[HSE06] α-Si₃N₄, Al substituting for Si, 6c Wyckoff site, 4 N neighbors, mean distance 1.73 Å (remark: not checked against measurements): zero-phonon line for electron capture in charge state 0 = 5.40 eV, d_FC (electron capture, initial charge state 0) = 0.85 eV, mean energy of the phonons coupled to electron capture by a center of charge 0 = 88 meV, lower bound to the Huang-Rhys S factor for electron capture at a centre in charge state 0 = 9.6, classical barrier for electron capture by multiphonon emission at a center of charge 0 = 6.14 eV, E_em (radiative e⁻ capture, initial charge 0) = 4.56 eV
[TASK on r²SCAN geometries] Ge (Fd-3m) with Si on 0.463% of the Ge sites (2.0×10²⁰ cm⁻³), periodic array of neutral dopants, at the undoped r2SCAN lattice, no spin-orbit coupling, conduction band edge taken at L (remark: the same calculation in HSE06 missed its lab check; other states lie between the host-like edges; the band edge that is followed isn't the host's outermost in this method): calculated doping-induced band gap change between the host-like band edges = 0.004 eV
[r²SCAN molecular dynamics] (100) surface of silicon, initially bare with p(2×2) buckled dimers, after addition of 10.2 chlorine atoms per square nanometer, one impact of a neutral 25 eV Ar atom, incident along the normal, aimed at a point 0.1 Å from the highest atom, which is Cl, on a line that passes 0.10 Å from Cl 1.0 Å above the top and 1.68 Å from Si at the top, slab at 0 K, depths below the host's highest atom, negative above it (remark: one trajectory, not a mean): ΔPE at 1.2 fs = 0.00 eV, ΔPE at 7.1 fs = 0.11 eV, ΔPE at 13.1 fs = 1.33 eV, ΔPE at 19.5 fs = 7.85 eV, ΔPE at 24.4 fs = 12.60 eV, ΔPE at 46.1 fs = 6.22 eV
[PBEsol] RhSi in P2₁3, Si monovacancy (remark: the same calculation in r2SCAN missed its lab check on diffusion in compounds): E_m = 0.81 eV, sum of defect formation energy and migration barrier, stoichiometric crystal at 300 °C = 2.13 eV